Calculated properties

Crystal & Symmetry & Case & Method & Result \\
\hline
As2H7Si2 & P-1, triclinic & - & the RPA on formation and cohesion (on r2SCAN's orbitals) & RPA cohesive energy 2.78 eV per atom \\
Re3Sc2V & R-3m, rhombohedral & (0001) slab & DFT-r2SCAN & surface energy per unit area 2.57 J/m^2 \\
magnesium orthotitanate & P4122, tetragonal & (110) slab & DFT-PBEsol & E_vac − E_VBM 6.03 eV \\
AsCuGeS & Pca21, orthorhombic & - & DFT-r2SCAN & incompressibility 75 GPa \\
Al15NbO40Ti8 & Pm, monoclinic & - & DFT-HSE06 & calculated band-gap energy 1.47 eV \\
RhIrP & P4/nmm & (111) surface & DFT-r2SCAN & surface energy per unit area 2.08 J/m^2 \\
Ba2O6TeZn & R-3m, rhombohedral & - & r2SCAN+rVV10 & theoretical density 6.72 g/cm^3; cohesion energy 4.86 eV per atom \\
KN5Zr4 & R-3m, rhombohedral & - & DFT-PBEsol & incompressibility 172 GPa \\